At the r²SCAN on HSE06 geometries level, a defect pair of a F-for-C substitution and a B-for-Si substitution in 4H-carborundum [P63mc, #186] (4H polytype, charge +1, spin 1/2, on the hexagonal site of Si and the quasi-cubic site of C, about C1 symmetry) (remark: this charge is never the stable one) shows an integrated spin density summed over all B sites of 0.05 electrons, an integrated spin density summed over all C sites of 0.17 electrons, an integrated spin density summed over all F sites of 0.10 electrons and an integrated spin density summed over all Si sites of 0.67 electrons.
At the r²SCAN on HSE06 geometries level, a defect pair of a Mg-for-B substitution and a C-for-B substitution in cubic boron nitride (charge -1, spin 1/2, about C1 symmetry) (remark: this charge is never the stable one) shows an integrated spin density summed over all B sites of 0.19 electrons, an integrated spin density summed over all C sites of 0.56 electrons, an integrated spin density summed over all Mg sites of 0.01 electrons and an integrated spin density summed over all N sites of 0.25 electrons.